DFT results

cubic PbWO₃ (Pm3̄m, cubic) was studied in vdW-DF3-opt1, where its Hill-averaged Poisson ratio equals 0.410, its aggregate compressional wave velocity V_P equals 4.875 km/s, its aggregate shear-wave velocity V_S equals 1.906 km/s and its Debye temperature from elastic constants equals 275.2 K.

MgHf3N4 (Pm-3m) was studied in DFT-r2SCAN, where its Hill-averaged Poisson ratio equals 0.204, its aggregate compressional wave velocity V_P equals 6.818 km/s, its aggregate shear-wave velocity V_S equals 4.157 km/s and its Debye temperature from elastic constants equals 611.4 K.

Ra2LaMoO6 (Fm-3m) was studied in DFT-r2SCAN, where its Hill-averaged Poisson ratio equals 0.311, its aggregate compressional wave velocity V_P equals 5.174 km/s, its aggregate shear-wave velocity V_S equals 2.710 km/s and its Debye temperature from elastic constants equals 354.9 K.

Within DFT-PBEsol, cubic Zr₃SiC (Pm3̄m, cubic) is found to have a Hill-averaged Poisson ratio of 0.399, an aggregate compressional wave velocity V_P of 5.706 km/s, an aggregate shear-wave velocity V_S of 2.342 km/s and a Debye temperature from elastic constants of 304.6 K.

Within DFT-HSE06, cubic TaRh₇ (Fm3̄m, cubic) is found to have a Hill-averaged Poisson ratio of 0.254, an aggregate compressional wave velocity V_P of 6.214 km/s, an aggregate shear-wave velocity V_S of 3.568 km/s and a Debye temperature from elastic constants of 490.8 K.

cubic VMnAl₂ (F4̄3m, cubic) was studied in optB86b-vdW, where its Hill-averaged Poisson ratio equals 0.349, its aggregate compressional wave velocity V_P equals 6.920 km/s, its aggregate shear-wave velocity V_S equals 3.336 km/s and its Debye temperature from elastic constants equals 477.5 K.

orthorhombic Mo₂PtAg (Pmm2, orthorhombic) was studied in DFT-PBEsol, where its Hill-averaged Poisson ratio equals 0.323, its aggregate compressional wave velocity V_P equals 5.339 km/s, its aggregate shear-wave velocity V_S equals 2.728 km/s and its Debye temperature from elastic constants equals 367.0 K.

GaNbO4 (F-43m) was studied in DFT-PBEsol, where its Hill-averaged Poisson ratio equals 0.412, its aggregate compressional wave velocity V_P equals 6.745 km/s, its aggregate shear-wave velocity V_S equals 2.609 km/s and its Debye temperature from elastic constants equals 301.2 K.

Within DFT-PBEsol, Ba2AuCu (Amm2) is found to have a Hill-averaged Poisson ratio of 0.298, an aggregate compressional wave velocity V_P of 2.473 km/s, an aggregate shear-wave velocity V_S of 1.327 km/s and a Debye temperature from elastic constants of 139.9 K.

Within PET-OMAD-S (machine-learned potential), zinc-blende MgSe is found to have a Hill-averaged Poisson ratio of 0.383, an aggregate compressional wave velocity V_P of 4.244 km/s, an aggregate shear-wave velocity V_S of 1.845 km/s and a Debye temperature from elastic constants of 209.1 K.

Within DFT-PBEsol, cubic Ba₂AlVO₆ (Fm3̄m, cubic) is found to have a Hill-averaged Poisson ratio of 0.242, an aggregate compressional wave velocity V_P of 7.135 km/s, an aggregate shear-wave velocity V_S of 4.162 km/s and a Debye temperature from elastic constants of 605.1 K.

Within DFT-PBEsol, half-Heusler VCoSn is found to have a Hill-averaged Poisson ratio of 0.337, an aggregate compressional wave velocity V_P of 5.526 km/s, an aggregate shear-wave velocity V_S of 2.739 km/s and a Debye temperature from elastic constants of 365.6 K.

When HfO2 (phase not stated) is measured, the Poisson's ratio is 0.25 (bulk value). Within DFT-PBEsol, monoclinic HfO₂ (C2/m, monoclinic) (remark: doubtful: two programs disagree under PBEsol) is found to have a Hill-averaged Poisson ratio of 0.366 and an aggregate compressional wave velocity V_P of 5.613 km/s.

Ti2PtPd (Cmmm) was studied in DFT-PBEsol, where its Hill-averaged Poisson ratio equals 0.326, its aggregate compressional wave velocity V_P equals 5.224 km/s, its aggregate shear-wave velocity V_S equals 2.653 km/s and its Debye temperature from elastic constants equals 359.3 K.

Cd3GeN (Pm-3m) was studied in DFT-PBEsol, where its Hill-averaged Poisson ratio equals 0.428, its aggregate compressional wave velocity V_P equals 3.627 km/s, its aggregate shear-wave velocity V_S equals 1.287 km/s and its Debye temperature from elastic constants equals 164.1 K.

Within DFT-HSE06, Ba2ZnSeO6 (Fm-3m) is found to have a Hill-averaged Poisson ratio of 0.329, an aggregate compressional wave velocity V_P of 5.450 km/s, an aggregate shear-wave velocity V_S of 2.749 km/s and a Debye temperature from elastic constants of 394.3 K.

Within DFT-PBEsol, cubic CsK₂P (Fm3̄m, cubic) is found to have a Hill-averaged Poisson ratio of 0.283, an aggregate compressional wave velocity V_P of 3.068 km/s, an aggregate shear-wave velocity V_S of 1.689 km/s and a Debye temperature from elastic constants of 175.4 K.

NbCoPb (F-43m) was studied in DFT-PBEsol, where its Hill-averaged Poisson ratio equals 0.316, its aggregate compressional wave velocity V_P equals 4.737 km/s, its aggregate shear-wave velocity V_S equals 2.455 km/s and its Debye temperature from elastic constants equals 313.6 K.

Within DFT-PBEsol, cubic LiNi₄Sb (F4̄3m, cubic) is found to have a Hill-averaged Poisson ratio of 0.353, an aggregate compressional wave velocity V_P of 5.122 km/s, an aggregate shear-wave velocity V_S of 2.441 km/s and a Debye temperature from elastic constants of 351.9 K.

Experiment gives CsI (Pm-3m) a Poisson's ratio of 0.26 (CsCl type), a longitudinal speed of sound of 2.225 km/s (CsCl type, 286 K, Hill average of single-crystal elastic constants, ultrasonic pulse), a transverse speed of sound of 1.276 km/s (CsCl type, 286 K, Hill average of single-crystal elastic constants, ultrasonic pulse) and a Debye temperature of 126.2 K (CsCl structure, from elastic constants, near 0 K). CsCl-type CsI (Pm3̄m, cubic) was studied in DFT-r2SCAN, where its Hill-averaged Poisson ratio equals 0.246, its aggregate compressional wave velocity V_P equals 2.247 km/s, its aggregate shear-wave velocity V_S equals 1.304 km/s and its Debye temperature from elastic constants equals 117.7 K.

cubic Ti₂C was studied in DFT-PBEsol, where its Hill-averaged Poisson ratio equals 0.261, its aggregate compressional wave velocity V_P equals 7.567 km/s, its aggregate shear-wave velocity V_S equals 4.306 km/s and its Debye temperature from elastic constants equals 605.7 K.

Within DFT-PBEsol, orthorhombic LaAuGa (Imm2, orthorhombic) is found to have a Hill-averaged Poisson ratio of 0.311, an aggregate compressional wave velocity V_P of 3.608 km/s, an aggregate shear-wave velocity V_S of 1.890 km/s and a Debye temperature from elastic constants of 223.5 K.

CdHf3N4 (Pm-3m) was studied in HSE12s, where its Hill-averaged Poisson ratio equals 0.252, its aggregate compressional wave velocity V_P equals 6.170 km/s, its aggregate shear-wave velocity V_S equals 3.551 km/s and its Debye temperature from elastic constants equals 514.8 K.

Within DFT-PBEsol, orthorhombic Sr₂InSi (Amm2, orthorhombic) is found to have a Hill-averaged Poisson ratio of 0.220, an aggregate compressional wave velocity V_P of 4.110 km/s, an aggregate shear-wave velocity V_S of 2.463 km/s and a Debye temperature from elastic constants of 258.5 K.